DFT results

Formula  Symmetry  Case  Functional  Remark  Total magnetic moment per atom [μB/atom]  experiment
rhombohedral BiFeO3  R3c  +5.4% shear strain between [0001] and [11-20]  PBEsol+U  -  0.0  BiFeO3 (perovskite): saturation moment per atom 0.01 μB (in a saturating field, 5 K, weak ferromagnetism of canted antiferromagnet, epitaxial film, SQUID magnetometry)
FeCoNi6  Cmcm, No. 63  -  DFT-PBEsol  -  1.0  -
FeS  P-6m2, No. 187  under 12 GPa  PBEsol+SOC  not the ground state  0.9  -
Ca2CoPt3  R-3m, No. 166  -  DFT-r2SCAN  not the ground state  0.3  -
LiRuO3  P21/c, No. 14  -  DFT-PBEsol  doubtful  0.0  -
L21 FeCo2Ge  -  biaxially strained by -1% in the (110) plane  DFT-r2SCAN  -  1.5  unstrained FeCo2Ge (Fm-3m): saturation moment per atom 1.39 μB (at 4.2 or 5 K)
RuZn  Pm-3m  -  DFT-r2SCAN  doubtful  0.6  -
Co2AlIn  P-3m1, No. 164  in the unit cell of Rh2AlIn  DFT-r2SCAN  -  0.4  -
CrRuFeAl  F-43m  -  WC  -  0.2  -
MnGa2SbO8  Cmmm, No. 65  under 20 GPa  DFT-r2SCAN  -  0.2  -
FePb  P6/mmm, No. 191  UUD spin structure  AM05  -  0.3  -
MgVO3  Cmcm, No. 63  biaxially strained by -3% in the (010) plane  PBEsol+SOC  -  0.2  -
Fe3Co2Ni7  C2, No. 5  biaxially strained by -2% in the (001) plane  mBEEF  -  1.4  -
Y3FeMg5  P-62m  -  DFT-PBEsol  not the ground state  0.3  -
Ni6IrCo  P4/mmm, No. 123  -  DFT-PBEsol  -  0.7  -
Gd2CN2O2  P-3m1, No. 164  biaxially strained by -0.75% in the (0001) plane  DFT-PBEsol  -  2.0  -
TiCoGe  P-62m  +1.6% uniaxial strain along [0001]  DFT-r2SCAN  -  0.1  -
MnOsSe2  P-4m2, No. 115  -  DFT (LDA)  -  0.5  -
MgV2O5  Cmcm, No. 63  +1.12% [001]/[100] shear strain  DFT-r2SCAN  -  0.2  -
Co4Ni  Immm  +1.6% biaxial strain in the (100) plane  DFT-r2SCAN  -  1.6  -
Mn5Fe2Ni7  P4/mmm, No. 123  biaxially strained by +1.2% in the (001) plane  DFT-HSE06  -  2.4  -
MnO  Cm  -  PBEsol+SOC  -  0.0  -
Mn5GaAl4  P4/mmm, No. 123  -  WC  -  1.0  -
Fe6InSi  R-3m, No. 166  in the unit cell of Fe6AlSi  DFT-PBEsol  -  1.3  -
MgCu2F6  P-31m, No. 162  -  DFT (LDA)  -  0.2  -
MnCo2Al  Fm-3m  +1.5% biaxial strain in the (001) plane  DFT-PBEsol  -  1.0  unstrained MnCo2Al (Fm-3m): saturation moment per atom 1 μB
TiVCr2N4  Pm, No. 6  -  OFR2  doubtful  0.5  -
RbCoO6Cl  P312, No. 149  -  DFT-PBEsol  -  0.1  -
V9O17  P-1  +1.5% biaxial strain in the (001) plane, other dimensions held  DFT (LDA)  -  0.4  -
HfVSn3S10  P3m1  -  r2SCAN+D3(BJ)  -  0.1  -
YCoGe  P63/mmc  on the lattice of UCoGe  DFT-r2SCAN  -  0.2  -
Nd2Ni4AlSi3  P-4m2  -  BEEF-vdW  -  0.7  -